Calculated properties

## Hf<sub>2</sub>SnGeO<sub>8</sub> (space group I-4m2, No. 119)
MACE-MPA-0+D3(BJ) (machine-learned potential) results
ΔH<sub>f</sub>: -2.69 eV/atom